r2SCAN run on SnGeN₂(010) (Ima2, no. 46), d_slab = 7.7 Å (remark: doubtful: it includes the strain energy of another functional's geometry) finished: surface energy = 1.2 J/m²
PBEsol run on Ni₂SiGe(010) (Pmc2₁, no. 26), d_slab = 5.6 Å finished: surface energy = 2.2 J/m²
PBE run on Pt2Mo-type VNi₂(100) (Immm, no. 71), d_slab = 3.7 Å (remark: doubtful: it includes the strain energy of another functional's geometry) finished: surface energy = 2.8 J/m²
PET-OMat-S (machine-learned potential) run on Ge₃Si₃C₂(112̄0) (P3m1, no. 156), d_slab = 5.0 Å finished: surface energy = 0.6 J/m²
PET-OMAD-S (machine-learned potential) run on Mg₂SnSiN₄(100) (I4̄, no. 82), d_slab = 7.1 Å finished: surface energy = 2.9 J/m²
PBE run on hcp Ni(0001), d_slab = 14.1 Å (remark: doubtful: it includes the strain energy of another functional's geometry) finished: surface energy = 1.8 J/m² [measured: Ni (Fm-3m): mean surface energy = 2.28 J/m²]
PBE run on Au₂Cu(0001) (P3̄m1, no. 164), d_slab = 6.7 Å finished: surface energy = 0.6 J/m²
PBEsol run on trigonal Te(0001), d_slab = 14.0 Å finished: surface energy = 0.6 J/m²
PBEsol run on FeSi-type PtAl(001), d_slab = 7.3 Å finished: surface energy = 1.6 J/m²
PBEsol run on RhPt (P4/mmm), (110) surface, 9.6 Å film finished: surface energy = 2.5 J/m²
PBEsol run on TaN(101̄0) (P6̄2m, no. 189), d_slab = 16.5 Å finished: surface energy = 3.0 J/m²
EAM (force field) run on hcp Cu(101̄0), d_slab = 6.6 Å finished: surface energy = 1.3 J/m² [measured: Cu (Fm-3m): mean surface energy = 1.65 J/m²]
r2SCAN run on CuZnSe₂(112̄0) (R3m, no. 160), d_slab = 5.8 Å (remark: doubtful: it includes the strain energy of another functional's geometry) finished: surface energy = 0.5 J/m²
PBE run on hexagonal NiSb(101̄0), d_slab = 6.9 Å finished: surface energy = 0.8 J/m²
PET-OMAD-S (machine-learned potential) run on Be₂Mn(101̄0) (P6₃/mmc, no. 194), d_slab = 7.1 Å finished: surface energy = 3.3 J/m²
LDA run on GaAl₂(001) (C2/c, no. 15), d_slab = 9.2 Å (remark: doubtful: it includes the strain energy of another functional's geometry) finished: surface energy = 0.9 J/m²
r2SCAN run on HfWO₄(001) (P2₁, no. 4), d_slab = 15.6 Å (remark: doubtful: it includes the strain energy of another functional's geometry) finished: surface energy = 2.4 J/m²
PBEsol run on CuPt-type InGaAs₂(112̄0), d_slab = 10.4 Å finished: surface energy = 0.6 J/m²
AM05 run on TiZr2N3 (P-3m1), (10-10) surface, 11.0 Å film (remark: doubtful: it includes the strain energy of another functional's geometry) finished: surface energy = 2.7 J/m²
rev-vdW-DF2 run on PdPtTe2 (P21/m), (010) surface, 4.0 Å film finished: surface energy = 0.7 J/m²
PBE run on MgZnSSe (P3m1), (11-20) surface, 6.1 Å film finished: surface energy = 0.4 J/m²
r2SCAN run on RuCu₂Al₆(101̄0) (P3̄m1, no. 164), d_slab = 3.5 Å (remark: doubtful: it includes the strain energy of another functional's geometry) finished: surface energy = 1.6 J/m²
r2SCAN run on Cr₂In(110) (I4/mmm, no. 139), d_slab = 8.5 Å finished: surface energy = 1.4 J/m²
optB88-vdW run on NiSi(100) (Pmmn, no. 59), d_slab = 17.7 Å (remark: doubtful: it includes the strain energy of another functional's geometry) finished: surface energy = 1.6 J/m²
SevenNet-l3i5 (machine-learned potential) run on PdNiTe4 (C2/m), (010) surface, 6.0 Å film finished: surface energy = 0.4 J/m²
PBEsol run on GaAlO3 (R3c), (11-20) surface, 7.3 Å film finished: surface energy = 1.8 J/m²
PBEsol run on RuCoNi(001) (P2₁/m, no. 11), d_slab = 12.3 Å finished: surface energy = 2.8 J/m²
LDA run on InGa2AlSb4 (P3m1), (11-20) surface, 8.8 Å film (remark: doubtful: it includes the strain energy of another functional's geometry) finished: surface energy = 0.5 J/m²
PET-OMAD-S (machine-learned potential) run on HfZrN₂(110) (P4/mmm, no. 123), d_slab = 6.8 Å finished: surface energy = 1.4 J/m²
MACE-MPA-0 (machine-learned potential) run on ZrTiO4 (Pmn21), (100) surface, 5.8 Å film finished: surface energy = 0.4 J/m²
PBE run on Al₂NP(112̄0) (P3m1, no. 156), d_slab = 5.2 Å finished: surface energy = 0.7 J/m²
PBE run on Cu3Au-type PdCu₃(111), d_slab = 10.6 Å (remark: doubtful: it includes the strain energy of another functional's geometry) finished: surface energy = 1.2 J/m²